compound, system, functional, remark, "effective migration barrier over 10 Å, measured from the lowest site [eV]"
"a-SiOₓ, x = 1.5, with a single La interstitial", "charge state +1, averaged over cells", PBEsol on r²SCAN geometries, "not checked against measurements; the glass is a bond-switching model; may be too low, as a lower state was found", 1.82